With PBEsol ΔSCF on r²SCAN+rVV10 geometries, we obtain for a Br atom (bonded to Ti, and to Ti of the surface; Br-Ti 2.87 Å, Br-surface Ti 2.71 Å; one of 2 alike) of intact adsorbed TiBr4 on bare (001) surface of C54-TiSi$_2$ (θ = 0.64 nm⁻²) (remark: its lab check passed, but had no case like this; the thin slab distorts; the surface is metastable, as it has a lower form; partly dissociated, with a bond stretched by over 18%) a core-level Br 3d5/2 binding energy (from the Fermi level, calibrated to one measured line) of 69.04 eV.

Calculations on a Ga atom (with a share of the trapped electrons; neighbours O at 1.83, 1.94 and 1.94 Å; nearest metal Ga at 2.41 Å; 3.44 Å from the defect) at interstitial H (charge -1; as a hydroxyl; nearest metals Ga at 2.3 Å, Zn at 2.6 Å, Zn at 2.7 Å, Ga at 2.7 Å and Ga at 3.4 Å) in amorphous Ga-Zn mixed oxide with a molar Ga-to-Zn ratio of 1:5 with r2SCAN (remark: a learned potential made the glass; metals trap two of the electrons, and in HSE06 such forms are almost never as stable as charge +1) yield a gain of s electrons in the atom's sphere (relative to the same atom without the defect) of 0.09.

Calculations on N on O's site next to Zr on Si's site in alpha-quartz SiO2 [P3221] (charge +2, spin 1/2, about C1 symmetry, nucleus: Si with 3 O at 1.58 to 1.69 Å and 1 N at 1.79 Å, 1.79 Å from the atom with the most spin) with PBEsol on HSE06 geometries yield a net spin on the atom (in its Voronoi cell) of 0.012 electrons.

With LDA on PBEsol geometries, we obtain for randomly placed Pd atoms on Mo sites in Mo [Im$\bar{3}$m] (c = 12.0/100 per lattice site) a density of states at the Fermi level of 0.76 states/(eV atom).

With r2SCAN, we obtain for the recoil ejection of H from the surface of Ge(111) with one chemisorbed hydrogen atom on every atop site (H recoil perpendicular to and away from the surface, outermost site, 1 H–Ge surface bond, cell area 1.25 nm², 0 K) a length of its H-Ge bond to the surface (before the kick) of 1.55 Å and a Bader charge of the kicked H (before the kick) of -0.28 e.

With HSE06, we obtain for the ($\mathrm{Hf_{Al}}$ + $\mathrm{V_{Al}}$) complex in theta-Al$_2$O$_3$ (charge 0, spin 1, on the Al site with 4 O at a mean 1.77 Å and the Al site with 4 O at a mean 1.77 Å, about Cs symmetry, nucleus: Al with 4 O at 1.74 to 1.79 Å, 1.79 Å from the atom with the most spin, mean of 2 alike) (remark: the ground state is unsure; the isotropic part lacks core polarization) an isotropic ²⁷Al hyperfine coupling a of -13.7 MHz and an axial ²⁷Al hyperfine coupling b (A∥ = a + 2b) of 0.58 MHz.

With PBEsol on HSE06 geometries, we obtain for the ($\mathrm{Al_{Hf}}$ + $\mathrm{F_{O}}$) complex in ordered Hf$_{0.5}$Zr$_{0.5}$O$_2$ [Pc] (polar orthorhombic phase, Hf and Zr in alternate (001) planes, charge -1, spin 1/2, on the O site with 2 Hf and 1 Zr at a mean 2.11 Å, about C1 symmetry, nucleus: Zr with 7 O at 2.04 to 2.30 Å, 3.55 Å from the atom with the most spin) (remark: not checked against measurements) a quadrupole coupling eQVzz/h of ⁹¹Zr of 20.2 MHz.

With RPBE//rev-vdW-DF2, we obtain for the reaction CH3CCH2N(CH3)CH3* → N(CH3)2* + CH3CCH2* on Al-terminated Ni2Al3(10-11) (remark: not checked against measurements) a reaction energy (each species adsorbed separately) of -0.65 eV.

Calculations on thermal ALD of Ir on Ir(211) using Ir(acac)3 and O$_3$ (doses: 10 Pa for 2 s then 100 Pa for 10 s, with 5 s purges, acac: acetylacetonate) with a mean-field microkinetic model on optB88-vdW//rev-vdW-DF2 (worse than guessing on published processes) (remark: this model missed its lab check; every site acts as a step edge in the model; the model has no sink for the precursor's carbon, so any that stays limits growth; crowding rests on a rough rule; saturation is unsure, as dense layers rebuild the surface; self-limited growth) yield a net Ir growth per cycle (300 °C) of 1.4 atoms/nm².

Calculations on an O atom (bonded to 1 In, 1 Ga and 1 Zn; 2.90 Å from the defect) at interstitial H (charge -1; as H on metal; nearest metals Ga at 1.7 Å, Zn at 1.9 Å, Ga at 2.5 Å, Ga at 2.6 Å and Ga at 3.2 Å) in amorphous In-Ga-Zn-O (In:Ga:Zn = 1:4:1) with r2SCAN (remark: such values missed their lab check; a learned potential made the glass; usually not the lowest form at this charge) yield a quadrupole coupling C_Q of ¹⁷O of 4.22 MHz and a field-gradient asymmetry η of 0.86.

With r2SCAN, we obtain for an O atom (bonded to 2 In and 2 Zn; 2.87 Å from the defect) at an O vacancy with two H 4.1 and 4.2 Å away (charge 0; as two H on metals; the missing O was bonded to 4 In; the metals nearest to the vacant site are In at 2.3 Å, In at 2.6 Å, In at 2.6 Å, In at 2.8 Å and Zn at 3.0 Å) in amorphous In-Zn mixed oxide with a molar In-to-Zn ratio of 1:2 (remark: not checked against measurements; a learned potential made the glass; with the core hole its sign may differ) an initial-state O 1s binding-energy shift (relative to its element's mean in the defect-free film) of 0.43 eV and an initial-state O 1s binding-energy shift (relative to the same atom without the defect) of 0.00 eV.

Calculations on the reaction Hf(CH3O)(MeCp)2(CH2)* → Hf(CH3O)(MeCp)2* + CH2* on Si-terminated HfSi(210) (axes b < c < a) with optB88-vdW//rev-vdW-DF2 (remark: the same calculation in rev-vdW-DF2 missed its lab check) yield an activation barrier from the adsorbed reactant of 1.16 eV.